evGW@r2SCAN predicts that Sr₃Sb₂O₈ (R-3m) (+2% biaxial strain parallel to (0001), zero out-of-plane strain) has a calculated minimum direct band gap of 5.658 eV. r2SCAN+SOC gives Cs2AlH5 (P4/mmm) a conduction-band effective mass of 0.60 m0. SCAN predicts that NbCu (P4/nmm) has a cell volume per atom of 15.2 Å3/atom. r2SCAN meta-GGA gives MgZn₃Se₂Te₂ (Cmmm) a calculated band gap of 0.00 eV. r2SCAN meta-GGA predicts that MnFeSn (Pnma) has a magnetic moment per atom of 2.12 μB per atom. DFT (PBEsol) gives Y2PdMn3Sn4 (P-4m2) a magnetic moment per atom of 1.03 μB per atom. r2SCAN meta-GGA gives AuAg (I4₁/amd) (relaxed from the Fddd structure) a bulk elastic modulus of 128 GPa. r2SCAN meta-GGA predicts that HfNb3Pt4Si4 (Pm) has a mean distance between the hafnium site and the 13 closest atoms of 2.928 angstrom.